Calculated properties

r2SCAN+rVV10 on rev-vdW-DF2 geometries run on clean monoclinic HfO₂(001), ordered monolayer of the phosphonic acid C12H27O3P (R-PO(OH)2 → RPO3H* + H*, R = dodecyl, H* on a surface anion), 2.53 × 10¹⁴ molecules/cm², 2 per cell (remark: not checked against measurements; protons moved, so the layer isn't quite the equation's product; includes a rearrangement of the surface) finished: monolayer formation energy per molecule from the uncoated substrate and the vapor (negative values favorable) = -5.11 eV
optB88-vdW on rev-vdW-DF2 geometries run on bare monoclinic ZrO2(-111), ordered monolayer of the thiol C4H10S (R-SH → RS* + H*, R = butyl, H* on a surface anion), 2.25 molecules per nm², 1 per cell (remark: not checked against measurements) finished: monolayer formation energy per molecule from the uncoated substrate and the vapor (negative values favorable) = -1.87 eV
r2SCAN+rVV10 on rev-vdW-DF2 geometries run on bare wurtzite ZnO(10-10), ordered monolayer of the thiol C8H18S (R-SH → RS* + H*, R = octyl, H* on a surface anion), 3.98 × 10¹⁴ molecules/cm², 2 per cell (remark: not checked against measurements) finished: monolayer formation energy per molecule from the uncoated substrate and the vapor (negative values favorable) = -2.57 eV
BEEF-vdW on rev-vdW-DF2 geometries run on clean α-Al₂O₃(0001) surface, ordered monolayer of the thiol C8H18S (R-SH → RS* + H*, R = octyl, H* on a surface anion), 3.41 × 10¹⁴ molecules/cm², 2 per cell (remark: not checked against measurements) finished: monolayer formation energy per molecule from the uncoated substrate and the vapor (negative values favorable) = -1.73 eV
BEEF-vdW on rev-vdW-DF2 geometries run on bare anatase TiO2(101), ordered monolayer of the sulfonic acid C18H38O3S (R-SO3H → RSO3* + H*, R = octadecyl, H* on a surface anion), 5.17 molecules per nm², 2 per cell (remark: not checked against measurements) finished: monolayer formation energy per molecule from the uncoated substrate and the vapor (negative values favorable) = -2.08 eV
optB88-vdW on rev-vdW-DF2 geometries run on bare Au(111), ordered monolayer of the phosphonic acid C18H39O3P (R-PO(OH)2 → RPO3H* + ½ H2, R = octadecyl), 4.58 molecules per nm², 1 per cell (remark: not checked against measurements; without the herringbone reconstruction) finished: monolayer formation energy per molecule from the uncoated substrate and the vapor (negative values favorable) = -2.65 eV
optB88-vdW on rev-vdW-DF2 geometries run on adsorbate-free Cu(111) surface, ordered monolayer of the sulfonic acid C10H5F17O3S (R-SO3H → RSO3* + ½ H2, R = 1H,1H,2H,2H-perfluorodecyl), 2.6 × 10¹⁴ molecules/cm², 1 per cell (remark: not checked against measurements) finished: monolayer formation energy per molecule from the uncoated substrate and the vapor (negative values favorable) = -2.04 eV
optB88-vdW on rev-vdW-DF2 geometries run on adsorbate-free Ru(0001) surface, ordered monolayer of the phosphonic acid C6H7O3P (R-PO(OH)2 → RPO3H* + ½ H2, R = phenyl), 3.17 × 10¹⁴ molecules/cm², 1 per cell (remark: not checked against measurements) finished: monolayer formation energy per molecule from the uncoated substrate and the vapor (negative values favorable) = -2.45 eV
BEEF-vdW on rev-vdW-DF2 geometries run on adsorbate-free W(110) surface, ordered monolayer of the carboxylic acid C12H24O3 (R-COOH → RCOO* + ½ H2, R = 11-hydroxyundecyl), 3.54 × 10¹⁴ molecules/cm², 1 per cell (remark: not checked against measurements; a carboxylate has bent over, and binds through its carbon too) finished: monolayer formation energy per molecule from the uncoated substrate and the vapor (negative values favorable) = -2.38 eV
BEEF-vdW on rev-vdW-DF2 geometries run on 4H-SiC(0001), with one OH on each top Si atom, ordered monolayer of the aminosilane C22H49NSi (O-H* + R-SiMe2(NMe2) → O-SiMe2R* + HNMe2, R = octadecyl), 2.04 × 10¹⁴ molecules/cm², 1 per cell (remark: not checked against measurements; on the hexagonally stacked one of this polytype's two terraces) finished: monolayer formation energy per molecule from the uncoated substrate and the vapor (negative values favorable) = -1.22 eV
optB88-vdW on rev-vdW-DF2 geometries run on adsorbate-free Co(0001) surface, ordered monolayer of the sulfonic acid C4H10O3S (R-SO3H → RSO3* + ½ H2, R = butyl), 3.81 × 10¹⁴ molecules/cm², 1 per cell (remark: not checked against measurements) finished: monolayer formation energy per molecule from the uncoated substrate and the vapor (negative values favorable) = -1.76 eV
rev-vdW-DF2 run on adsorbate-free Mo(110) surface, ordered monolayer of the thiol C12H26S (R-SH → RS* + ½ H2, R = dodecyl), 4.77 × 10¹⁴ molecules/cm², 1 per cell (remark: not checked against measurements) finished: monolayer formation energy per molecule from the uncoated substrate and the vapor (negative values favorable) = -3.41 eV, ΔE_rxn per unit area (vs uncoated surface + gas, negative if exothermic) = -16.3 eV/nm², work function of the bare surface = 4.83 eV
r2SCAN+rVV10 on rev-vdW-DF2 geometries run on adsorbate-free Ag(111) surface, ordered monolayer of the carboxylic acid C9H18O2 (R-COOH → RCOO* + ½ H2, R = octyl), 5.56 × 10¹⁴ molecules/cm², 2 per cell (remark: not checked against measurements) finished: monolayer formation energy per molecule from the uncoated substrate and the vapor (negative values favorable) = -1.12 eV, work function of the bare surface = 4.53 eV
rev-vdW-DF2 run on (0001) face of beta-Si₃N₄ covered with 6.0 OH and 6.0 NH per nm², ordered monolayer of the silanetriol C12H12O3Si (O-H* + R-Si(OH)3 → O-Si(OH)2R* + H2O, R = biphenyl-4-yl), 2 × 10¹⁴ molecules/cm², 1 per cell (remark: not checked against measurements; the silanes aren't cross-linked) finished: monolayer formation energy per molecule from the uncoated substrate and the vapor (negative values favorable) = -1.27 eV, ΔE_rxn per unit area (vs uncoated surface + gas, negative if exothermic) = -2.5 eV/nm²